First-principles data

According to r2SCAN-D4/SMD//B3LYP-D4, the aqueous SiF3-OSi(OH)3 + F⁻ reaction (Si–O cleavage, SiO2 cluster model) (4 additional explicit water molecules, 1 M etchant, associative mechanism) (remark: this method missed its lab check) has a ΔG for forming the fourth intermediate, an adduct, from the isolated reactants at 25 °C of -23.8 kJ mol⁻¹, a Gibbs free energy at 25 °C of the fifth transition structure (breaking Si–O bond) referenced to the infinitely separated reactants of -17.5 kJ mol⁻¹ and a relative Gibbs energy of the post-reaction complex (25 °C, separated reactants as zero) of -43.8 kJ mol⁻¹.

According to PBEsol on r2SCAN+rVV10 geometries, CaTiO3 (perovskite, 8 f.u. cell, 1 Na in place of Ca, 1 Nb in place of Ti) (P1, one SQS, σij = 0, pseudocubic frame with a ≤ b ≤ c) (remark: not checked against measurements) has a mean Born dynamical charge of oxygen in the a direction of -3.10 e, a ⟨Z*bb⟩ of O of -3.07 e and a mean Z*cc(O) of -3.03 e.

At the optB88-vdW//rev-vdW-DF2 level, dissociation of adsorbed PF2 into PF* and F* on Al-terminated NiAl(100) (remark: the same calculation in rev-vdW-DF2 missed its lab check; an adsorbate has partly split; further bonds break past the saddle) shows an ETS − EIS, with the adsorbed reactant as initial state of 0.03 eV.

According to HSE, interstitial O near the interface of amorphous Al2O3 on amorphous InGaZnO4 (4.1 Å into the amorphous InGaZnO4 from interface 2, bonded to 1 Ga + 1 O + 1 Zn at charge 0, bonded to 1 Al + 2 In + 1 Zn at charge -2) (remark: one site in one model; its depth differs with its charge) has a M_tot (spin) for charge state -1 of 1 Bohr magnetons, a distance from the O atom to its nearest bonded neighbor, Al, in the -1 charge state of 1.861 Å, an IAO-based partial atomic charge on O at total charge -1 of -0.59 e and a Hirshfeld spin population of the most spin-polarized atom, O, charge state -1 of 0.66 Bohr magnetons.